Calculated properties

GFN1-xTB (tight binding) gives 3R-molybdenum diselenide (+1.5% (0001) biaxial strain) (remark: doubtful: it relaxed to a cell whose proportions differ from the given one's by over 8%) a lowest optical-branch frequency at the BZ center (negative for an imaginary mode) of 127.7 cm⁻¹.

MACE-MPA-0 (machine-learned potential) gives C15 HfZn2 in Fd-3m a formation energy per atom of -0.22 eV per atom.

MACE-MPA-0+D3(BJ) (machine-learned potential) gives trigonal W₄S₃Se₅ in P3m1 (uniaxial strain ε = +2.25% along [0001]) a strain energy of 2.177 meV/atom and a uniaxial stress (tension positive) of 1.470 GPa.

rSCAN predicts that olivine lithium ferrophosphate has a theoretical band gap of 1.05 eV.

PBE gives trigonal CoCu₅Sn₆ in P3̄m1 (uniaxial strain ε = +1% along [11̄00]) an a-axis lattice constant of 4.160 Å, a length of lattice vector c of 15.30 Å, a mass per unit volume of 7.951 g/cm^3, an average nearest-neighbor distance of 2.614 Å, a min. Co–1NN distance of 2.512 Å and a longest Co–neighbour distance in the first coordination sphere of 2.654 Å.

PBE gives rhombohedral HfTaCSi in R3m (+2.4% (0001) biaxial strain) a volume of 15.1 Å^3/atom.

r²SCAN+rVV10 gives rhombohedral PbSnAs₂ in R3m a formation energy per atom of 0.00 eV per atom.

PBEsol predicts that orthorhombic InGaPSb in Pmm2 has a volume of 26.8 Å^3/atom.